Calculated properties

According to r2SCAN+rVV10, orthorhombic NiCoMoS₄ (space group Pmm2) has a net magnetic moment μ of 0.13 μ_B/atom.
At the r2SCAN+rVV10 level, monoclinic BaY₂Te₄ (space group C2/m) shows a net magnetic moment μ of 0.00 μ_B/atom.
At the r2SCAN+rVV10 level, Ta2O6(NO) (space group P4mm) shows a net magnetic moment μ of 0.10 μ_B/atom.
At the r²SCAN level, orthorhombic ZnZrN (space group Pbcm) shows a net magnetic moment μ of 0.00 μ_B/atom.